ωB97M-V/SMD//B3LYP-D4 with no outer waters predicts that [VO(C2HO4)(OH)(H2O)2]+ in water (distorted octahedral, singlet, ligand bound by 2 carboxyl O, protonated at carboxyl O; ligand, in any protonation state: oxalate) has a lowest Wiberg bond index (WBI) among the V–carboxyl O bonds of 0.30, a largest Wiberg index of the V–O bonds to carboxyl donor atoms of 0.56, a V–oxo bond order (Wiberg) of 2.20, a V-OH bond order (Wiberg) of 1.15, a lowest V–O(H2O) WBI of 0.16 and a maximum V–OH₂ Wiberg bond index of 0.40.